First-principles data

Within r²SCAN, SiO2 (P3121, No. 152) (low-quartz structure, compression ∥ [2-1-10], zero lateral and shear stresses) is found to have a stiffness of the softest long-wavelength acoustic wave (at 16% compressive strain) of 19.3 GPa.
Within rev-vdW-DF2//r²SCAN+rVV10, the reaction MoO2Cl* + H2 → (MoO2Cl·H2)* (with its H-H bond parted) on TiN(111), with a full layer of O in the places of the next N, and H on one O in three, carrying the product of O-H* + MoO2Cl2 → O-MoO2Cl* + HCl (0.93 nm² periodic slab model) (remark: not checked against measurements; includes a surface proton's move; other bonds change too) is found to have an activation barrier (from the adsorbed state) of 1.91 eV.
Within a mean-field microkinetic model on RPBE//rev-vdW-DF2 (worse than guessing on published processes), thermal ALD of Ru on Ru(0001) from Ru(tmm)(CO)3, then O2 (doses: 10 Pa for 2 s then 100 Pa for 10 s, with 5 s purges, tmm: trimethylenemethane) (remark: this model missed its lab check; the model has no sink for the precursor's carbon, so any that stays limits growth; self-limited growth) is found to have a net Ru growth per cycle (200 °C) of 2.2 atoms/nm², a net Ru growth per cycle (300 °C) of 1.5 atoms/nm² and a net Ru growth per cycle (400 °C) of 0.99 atoms/nm².
Within RPBE//rev-vdW-DF2, SiH3CH3* → SiH2CH3* + H* on C49 TiSi2(021) (Si-terminated, a < c < b setting) (remark: DFT didn't follow the whole path; the reactant is unbound in this method, so this means little) is found to have an activation barrier from the adsorbed reactant of 0.19 eV.